Calculated properties

Calculations on the orthorhombic Ga$_{2}$BaO$_{4}$(110) surface (Cmc2$_{1}$, orthorhombic) (terminated by GaO$_{2}$ over Ba, from the bulk band edges) with HSE yield an electron affinity of 3.02 eV.
Calculations on the (001) surface of FeSeS (Pmn21) (ending in S over Fe, from the bulk band edges) with r²SCAN yield an electron affinity of 4.76 eV.
Calculations on the (010) surface of Pb3SnTe4 (Pmn21) (ending in Te over Sn, from the bulk band edges) with r²SCAN+rVV10 yield an electron affinity of 3.74 eV.
Calculations on the monoclinic Co$_{3}$FeP$_{4}$O$_{16}$(010) surface (Pm, monoclinic) (terminated by 2 O over Co$_{2}$P$_{2}$O$_{4}$, from the bulk band edges) with HSE yield an electron affinity of 6.94 eV.
With HSE, we obtain for the tetragonal MgCu$_{2}$O$_{4}$(211) surface (I4$_{1}$/a, tetragonal) (terminated by Cu over O, from the bulk band edges) an electron affinity of 5.88 eV.
With HSE, we obtain for the hexagonal MoSi$_{2}$(10$\bar{1}$0) surface (terminated by half a layer of Si over Si, from the bulk band edges) an electron affinity of 3.82 eV.
Calculations on the (0001) surface of ilmenite-type ZnTiO3 (R-3) (ending in Zn over 3 O, from the bulk band edges) with r²SCAN yield an electron affinity of 3.07 eV.
Calculations on the (210) surface of NaH (Fm-3m) (ending in NaH over NaH, from the bulk band edges) with r²SCAN yield an electron affinity of 0.23 eV.
With r²SCAN+rVV10, we obtain for the orthorhombic MnSrBaSe$_{3}$(100) surface (Pnma, orthorhombic) (terminated by Ba over Se, from the bulk band edges) an electron affinity of 2.40 eV.
With HSE, we obtain for the (110) surface of K3SmAs2S8 (C2/c) (ending in half a plane of K over As, from the bulk band edges) (remark: 4f levels left out) an electron affinity of 3.46 eV.
Calculations on the (102) surface of NdZnAsO (P4/nmm) (ending in ZnO over As, from the bulk band edges) with HSE (remark: 4f levels left out) yield an electron affinity of 2.64 eV.
Calculations on the monoclinic LaMn$_{4}$O$_{10}$B$_{3}$(010) surface (Cm, monoclinic) (terminated by O over B, from the bulk band edges) with HSE yield an electron affinity of 3.51 eV.
Calculations on the tetragonal Cd$_{4}$Te$_{2}$SeS(110) surface (I$\bar{4}$2m, tetragonal) (terminated by Cd$_{2}$SeS over Cd$_{2}$Te$_{2}$, from the bulk band edges) with r²SCAN+rVV10 yield an electron affinity of 4.67 eV.
Calculations on the triclinic C$_{2}$H$_{4}$CuN$_{8}$O$_{2}$(100) surface (P$\bar{1}$, triclinic) (terminated by H over 2 N, from the bulk band edges) with HSE yield an electron affinity of 4.19 eV.
With HSE, we obtain for the (001) surface of BaAg2SiS4 (I222) (ending in Ag over 2 S, from the bulk band edges) an electron affinity of 3.21 eV.
With HSE, we obtain for the orthorhombic Ag$_{2}$SrSiSe$_{4}$(010) surface (I222, orthorhombic) (terminated by 2 Se over SrAg$_{2}$Si, from the bulk band edges) an electron affinity of 3.95 eV.